## Ba2LaVO6 (space group Cmc21)
DFT-r2SCAN results
mass density: 5.06 g/cm³
signed distance to the hull of all other phases (positive above): 39 meV per atom
E_coh per atom: 6.18 eV/atom

## Ba2SrCoO4 (space group C2/c)
r²SCAN+U results
mass density: 5.71 g/cm³
signed distance to the hull of all other phases (positive above): 60 meV per atom

## GdRe4GeSi (space group P2/m)
DFT-r2SCAN results
maximum atomic magnetic moment μ_max: 7.05 μ_B
spontaneous magnetization: 0.00 T
magnitude of the spin polarisation of the Fermi-level density of states: 0.0 %
min(E_non-FM) − EFM: -2 meV per magnetic atom

## half-Heusler GdAuPb
DFT-PBE results
maximum atomic magnetic moment μ_max: 6.95 μ_B
spontaneous magnetization: 0.00 T
magnitude of the spin polarisation of the Fermi-level density of states: 0.0 %
min(E_non-FM) − EFM: -5 meV per magnetic atom

## CoNi3Si2 (space group P-3m1)
DFT-r2SCAN results
mass density: 7.58 g/cm³
signed distance to the hull of all other phases (positive above): 54 meV per atom
E_coh per atom: 5.09 eV/atom
density of states at the Fermi level: 0.43 per eV per atom

## Na4Cu4Se3S (space group P4mm)
DFT-r2SCAN results
E_f: -0.73 eV/atom

## MgHfF6 (space group Fm-3m)
DFT-r2SCAN results
net spin moment: 0.00 μB/atom

## Li3LaFeN3 (space group R-3)
r²SCAN+rVV10 results
net spin moment: 0.00 μB/atom

## CsAg3S2 (space group C2/m)
DFT-HSE06 results
calculated electronic band gap: 1.32 eV

## Rb3ScF6 (rubidium hexafluoroscandate) (space group Fm-3m)
DFT-HSE06 results
net spin moment: 0.00 μB/atom

## hexagonal manganese antimonide
DFT-r2SCAN results
mass density: 6.79 g/cm³
signed distance to the hull of all other phases (positive above): -22 meV per atom
E_coh per atom: 3.12 eV/atom
density of states at the Fermi level: 0.41 per eV per atom
experiment: density = 6.9 g/cm³ (hexagonal, 298 K)

## Cu4V2O9 (space group P1)
DFT-r2SCAN results
E_f: -1.50 eV/atom